Simulation summary

- Zr4Te3Se (I4mm): DFT-LDA V/N 23 A^3/atom
- ordered SrZn$_{0.5}$Cd$_{1.5}$GeSi (No. 5): PET-OMat-S (machine-learned potential) ΔE$_f$ -0.3 eV per atom